[r2SCAN-D4/SMD//B3LYP-D4 with 12 explicit outer waters] [Fe(C2H7NO)(H2O)4]²⁺ + C2H7NO = [Fe(C2H7NO)2(H2O)2]²⁺ + 2 H2O (aqueous), ligand, in any protonation state: ethanolamine (remark: the same calculation in ωB97M-V/SMD missed its lab check; the method's mean absolute error on like measurements is 2.9 log units): log10 of the binding constant at 25 °C = 0.0
[PBE0-D3(BJ)/SMD//B3LYP-D4 with no outer waters] displacement of one H2O from [La(H2PO4)(H2O)8]²⁺(aq) by H2PO4⁻(aq) to form [La(H2PO4)2(H2O)7]⁺(aq), ligand, in any protonation state: phosphate (remark: the same calculation in ωB97M-V/SMD missed its lab check; the method's mean absolute error on like measurements is 10.0 log units): log10 of the binding constant at 25 °C = 6.2
[LC-ωPBE-D3(BJ)/SMD//B3LYP-D4 with no outer waters] binding of C10H12N2O8⁴⁻ to [Pb(H2O)6]²⁺ in water to give [Pb(C10H12N2O8)]²⁻ and 6 H2O, ligand, in any protonation state: ethylenediaminetetraacetate (remark: the same calculation in ωB97M-V/SMD missed its lab check; the method's mean absolute error on like measurements is 10.4 log units): log10 of the binding constant at 25 °C = 43.3
[PBE0-D3(BJ)/SMD//B3LYP-D4 with 12 explicit outer waters] [Ir(H2O)6]^3+ + SO4^2- = [Ir(SO4)(H2O)5]^+ + H2O (aqueous), ligand, in any protonation state: sulfate (remark: the same calculation in ωB97M-V/SMD missed its lab check; the method's mean absolute error on like measurements is 3.3 log units): log10 of the binding constant at 25 °C = 6.3
[ωB97M-V/SMD//B3LYP-D4 with no outer waters] [V(H2O)6]³⁺(aq) + NO3⁻(aq) ⇌ [V(NO3)(H2O)5]²⁺(aq) + H2O, ligand, in any protonation state: nitrate (remark: this method missed its lab check; the method's mean absolute error on like measurements is 9.3 log units): log10 of the binding constant at 25 °C = 4.6, standard Gibbs energy of reaction at 25 °C = -26.1 kJ/mol
[r2SCAN-D4/SMD//B3LYP-D4 with no outer waters] binding of C10H12N2O8⁴⁻ to [Pt(H2O)4]²⁺ in water to give [Pt(C10H12N2O8)]²⁻ and 4 H2O, ligand, in any protonation state: ethylenediaminetetraacetate (remark: the same calculation in ωB97M-V/SMD missed its lab check; the method's mean absolute error on like measurements is 10.1 log units): log10 of the binding constant at 25 °C = 62.1
[r2SCAN-D4/SMD//B3LYP-D4 with no outer waters] the aqueous equilibrium [Cd(C2H8N2)(H2O)4]²⁺ + C2H8N2 ⇌ [Cd(C2H8N2)2(H2O)2]²⁺ + 2 H2O, ligand, in any protonation state: ethylenediamine (remark: the same calculation in ωB97M-V/SMD missed its lab check; the method's mean absolute error on like measurements is 10.1 log units): log10 of the binding constant at 25 °C = 9.5
[r2SCAN-D4/SMD//B3LYP-D4 with 12 explicit outer waters] aqueous equilibrium [Hg(SO4)(H2O)5] + SO4²⁻ ⇌ [Hg(SO4)2(H2O)4]²⁻ + H2O, ligand, in any protonation state: sulfate (remark: the same calculation in ωB97M-V/SMD missed its lab check; the method's mean absolute error on like measurements is 2.9 log units): log10 of the binding constant at 25 °C = -0.3
[r2SCAN-D4/SMD//B3LYP-D4 with 12 explicit outer waters] aqueous complex formation ([Bi(H3SiO4)(H2O)7]^2+ + H3SiO4^- = [Bi(H3SiO4)2(H2O)3]^+ + 4 H2O), ligand, in any protonation state: silicate (remark: the same calculation in ωB97M-V/SMD missed its lab check; the method's mean absolute error on like measurements is 2.9 log units; a structure keeps a stray imaginary mode): log10 of the binding constant at 25 °C = 8.5
[ωB97M-V/SMD//B3LYP-D4 with no outer waters] solution equilibrium Br^- + [Cr(H2O)6]^3+ <=> [CrBr(H2O)5]^2+ + H2O with water as the solvent (remark: this method missed its lab check; the method's mean absolute error on like measurements is 9.3 log units): log10 of the binding constant at 25 °C = 7.9, standard Gibbs energy of reaction at 25 °C = -44.9 kJ/mol
[ωB97M-V/C-PCM//B3LYP-D4 with no outer waters] ligand substitution in water (C2H6O7P2²⁻ + [Ce(H2O)8]³⁺ ⇌ [Ce(C2H6O7P2)(H2O)6]⁺ + 2 H2O), ligand, in any protonation state: 1-hydroxyethane-1,1-diphosphonate (remark: the same calculation in ωB97M-V/SMD missed its lab check): log10 of the binding constant at 25 °C = 28.2
[ωB97M-V/SMD//B3LYP-D4 with 12 explicit outer waters plus a DLPNO-CCSD(T) correction found without them] [Ir(H2O)6]³⁺(aq) + C2H3O2⁻(aq) ⇌ [Ir(C2H3O2)(H2O)5]²⁺(aq) + H2O, ligand, in any protonation state: acetate (remark: the same calculation in ωB97M-V/SMD missed its lab check; the method's mean absolute error on like measurements is 2.3 log units): log10 of the binding constant at 25 °C = 7.3